α-quartz SiO2(0001) with a geminal silanol density of 9.7 nm⁻², etch step (*O)SiF3 + PF5(g) → *OPF4 + SiF4(g) (PF5 breaking the last Si-O back bond; once the site has reacted with 1 HF), 1.44 nm² cell by r²SCAN+rVV10 (remark: not checked against measurements) -> initial-state adsorption energy Ead (negative for binding) -0.34 eV, reaction energy from separated reactants to separated products at the most favorable site found 0.16 eV
bare (0001) surface of α-Al2O3, surface Al atom (bonded to 6 O; 0.7 Å below the adsorbate-free surface's top heavy atom) beside the adsorbed product of the step SiMe2(NMe2)2 → SiMe2(NMe2)* + NMe2*, coverage 0.73 per nm² by HSE06 ΔSCF on r²SCAN+rVV10 geometries (remark: its lab check passed, but had no case like this; its calibration, in a metal, may not carry over; the product may have lower forms) -> EB(Al 2p3/2) (adsorbate-free surface E_vac = 0, calibrated to one experimental line) 78.77 eV
amorphous HfO2 with 6.7 OH per nm², reaction Ru(tmm)(CO)3 → Ru(tmm)(CO)2* + CO (Ru(tmm)(CO)3 = tricarbonyl(trimethylenemethane)ruthenium) at a full inhibitor layer of acetic acid (bound by AcOH + OH* → C2H3O2* + H2O; 6.7 per nm²), 1.19 nm² cell by rev-vdW-DF2//r²SCAN+rVV10 (remark: not checked against measurements; a structure isn't fully relaxed; a surface atom is drawn up, over an unknown barrier; from a constrained structure, not a true saddle; one patch of a glass that a learned potential made; other bonds change too) -> saddle-point energy relative to the isolated reactants 3.91 eV, barrier height measured from the adsorbed state 4.47 eV, ΔE‡ shift of the TS level by the inhibitor (inhibited − uninhibited, best site on each) 3.02 eV
bare Ru(0001), reaction SiH2(NEt2)2 → SiH(NEt2)2* + H* (SiH2(NEt2)2 = bis(diethylamino)silane) at a full inhibitor layer of aniline (bound by aniline → C6H6N* + ½ H2; 1.9 per nm²), 1.57 nm² cell, gas at 10 Pa by transition-state theory on r²SCAN+rVV10 (remark: not checked against measurements; assumes that the H is carried off; with estimated vibrations) -> base-10 logarithm of the per-site net rate in s⁻¹ at 150 °C, assuming no competing reactions 4.3, base-10 logarithm of the per-site net rate in s⁻¹ at 250 °C, assuming no competing reactions 4.2, base-10 logarithm of the per-site net rate in s⁻¹ at 350 °C, assuming no competing reactions 4.2